Calculated properties

According to r2SCAN+rVV10, CsRb(SeH)2 (I4/m) has an ab-plane hole mass of 2.1 m_0 and an effective mass of holes in the c direction of 0.51 m_0.

According to r2SCAN, RbBa2ReO6 (P21/c) has a m_h* (∥ b) of 3.4 m_0, a hole effective mass at 13° from the normal to the ab plane of 5.8 m_0 and a hole effective mass at 13° from the a axis of 10 m_0.

At the r2SCAN+rVV10 level, Rb2Ce2MgSe6 (No. 12) shows a m_h* (∥ b) of 1.8 m_0, a hole effective mass along [100] of 2.2 m_0 and a hole effective mass m_h* normal to the (001) plane of 15 m_0.

According to r2SCAN+rVV10, C13H14F2N6O2 (No. 2) has a m_h* (∥ b) of 2.6 m_0 and a hole effective mass at 16° from [10−1] of 31 m_0.

At the r2SCAN level, TcPO5 (C2/c) shows an effective mass of holes in the c direction of 0.65 m_0, a m_h* (∥ b) of 29 m_0 and a hole effective mass along [100] of 30 m_0.

At the r2SCAN level, Rb5NaF6 (No. 12) shows a m_h* along [10−1] of 3.0 m_0, a m_h* along [101] of 15 m_0 and a m_h* (∥ b) of 18 m_0.

At the r2SCAN+U+rVV10 level, TlCu2MnCl8 (P-1) shows a hole effective mass at 18° from [101] of 1.2 m_0, a hole effective mass at 9° from [1−1−1] of 6.7 m_0 and an effective hole mass at 25 degrees from the direction perpendicular to the a–c plane of 13 m_0.

At the r2SCAN+rVV10 level, C3H5N7O5 (P21) shows a m_h* (∥ b) of 28 m_0 and an effective mass of holes in the c direction of 33 m_0.